Calculated properties

* monoclinic PdSbTe4 in P2/m: r²SCAN+rVV10 theoretical E_g 0.0 eV
* rhombohedral Na2Sn(BO3)2 in R-3: HSE theoretical E_g 5.3 eV
* orthorhombic RbPtNp2S4 in Cmcm: HSE theoretical E_g 0.0 eV
* Na6MnO4 in P63mc: HSE theoretical E_g 1.9 eV
* trigonal Ca3Mn2Cu2As4 in P-3m1: r²SCAN theoretical E_g 0.1 eV
* triclinic Co3Al2Si3 in P-1: HSE theoretical E_g 0.0 eV
* orthorhombic K2Cu2(SO4)3 in P212121: HSE theoretical E_g 3.6 eV
* Ce2SmY3N6 in C2/m: HSE (remark: 4f levels left out) theoretical E_g 0.0 eV
* monoclinic LaCeBr5 in P21/m: HSE theoretical E_g 0.9 eV
* MgCrV(PO4)2F2 in P1: HSE theoretical E_g 3.3 eV
* Fr3Hg2F7 in I4/mmm: r²SCAN theoretical E_g 1.8 eV
* K2SCl6 in Fm-3m: r²SCAN+rVV10 theoretical E_g 2.1 eV